Computed values

a-InGaZnO₄ obtained at a quenching rate of 270 K ps⁻¹, O atom (bonded to 1 Ga and 2 Zn at 1.80 to 1.97 Å), no defects, quench #8
functional: HSE06 on r2SCAN geometries
remark: such values missed their lab check; a learned potential made the glass
oxygen-17 quadrupolar coupling C_Q: 4.71 MHz

amorphous phase of In-Ga-Zn-O with 2:2:1 cation stoichiometry, O atom (bonded to 3 In; 2.62 Å from the defect) at interstitial H (charge -1; as H on metal; nearest metals In at 1.8 Å, In at 1.9 Å, Ga at 2.7 Å, Ga at 3.2 Å and In at 3.4 Å)
functional: HSE06 on r2SCAN geometries
remark: such values missed their lab check; a learned potential made the glass; usually not the lowest form at this charge
oxygen-17 quadrupolar coupling C_Q: 5.54 MHz

amorphous phase of In-Ga-Zn-O with 10:1:1 cation stoichiometry, O atom (bonded to 3 In at 2.03 to 2.18 Å), no defects, quench #3
functional: LAK on r2SCAN geometries
remark: such values missed their lab check; a learned potential made the glass
oxygen-17 quadrupolar coupling C_Q: 3.78 MHz

amorphous phase of In-Ga-Zn-O with 1:3:6 cation stoichiometry, O atom (bonded to 1 In, 1 Ga and 1 Zn; 3.44 Å from the defect) at an O vacancy holding one H (charge -1; as H on metal; the missing O was bonded to 1 In, 1 Ga and 1 Zn; nearest metals Ga at 2.1 Å, Zn at 2.3 Å, Zn at 3.1 Å, In at 3.4 Å and Zn at 3.5 Å)
functional: DFT-r2SCAN
remark: such values missed their lab check; a learned potential made the glass; it may ionize in a larger cell; metals trap two of the electrons, and in HSE06 such forms are almost never as stable as charge +1
oxygen-17 quadrupolar coupling C_Q: 5.34 MHz
electric field gradient asymmetry parameter: 0.40

Ga₂O₃ with an amorphous structure, O atom (bonded to 3 Ga; 2.85 Å from the defect) at an O vacancy holding two H (charge +2; as one H on metal and a hydroxyl; the missing O was bonded to 3 Ga; nearest metals Ga at 1.8 Å, Ga at 1.9 Å, Ga at 2.2 Å, Ga at 2.8 Å and Ga at 2.9 Å)
functional: HSE06 on r2SCAN geometries
remark: such values missed their lab check; a learned potential made the glass
oxygen-17 quadrupolar coupling C_Q: 6.47 MHz

amorphous In-Zn oxide (In:Zn = 2:1), O atom (bonded to 2 In and 2 Zn; 3.28 Å from the defect) at interstitial H (charge -1; as H on metal; nearest metals Zn at 1.6 Å, Zn at 1.7 Å, In at 3.0 Å, Zn at 3.3 Å and In at 3.4 Å)
functional: DFT-r2SCAN
remark: such values missed their lab check; a learned potential made the glass; usually not the lowest form at this charge
oxygen-17 quadrupolar coupling C_Q: 2.54 MHz
electric field gradient asymmetry parameter: 0.13

a-InZnO (In:Zn = 1:5), O atom (bonded to 1 In and 3 Zn; 2.88 Å from the defect) at interstitial H (charge +1; as a hydroxyl; nearest metals Zn at 2.5 Å, Zn at 2.5 Å, Zn at 2.5 Å, Zn at 2.6 Å and Zn at 2.7 Å)
functional: LAK on r2SCAN geometries
remark: such values missed their lab check; a learned potential made the glass
oxygen-17 quadrupolar coupling C_Q: 5.50 MHz

amorphous phase of In-Ga-Zn-O with 4:2:3 cation stoichiometry, O atom (bonded to 2 In and 1 Zn; 3.05 Å from the defect) at an O vacancy (charge 0; the missing O was bonded to 2 In and 2 Zn; nearest metals In at 2.1 Å, Zn at 2.1 Å, Zn at 2.6 Å, In at 3.2 Å and In at 3.5 Å)
functional: HSE06 on r2SCAN geometries
remark: such values missed their lab check; a learned potential made the glass; it may ionize in a larger cell; includes a lasting rearrangement of the glass
oxygen-17 quadrupolar coupling C_Q: -5.01 MHz